DD-PBE0 on HSE06 geometries run on rutile TiO2 in P42/mnm, Hg on Ti's site, charge -1, spin 1/2, about Ci symmetry, nucleus: Hg with 6 O at 2.11 to 2.31 Å, part of the defect and with the most spin (remark: this charge is never the stable one; the isotropic part lacks core polarization) finished: isotropic ¹⁹⁹Hg hyperfine coupling a = -1086 MHz, axial ¹⁹⁹Hg hyperfine coupling b (A∥ = a + 2b) = -125 MHz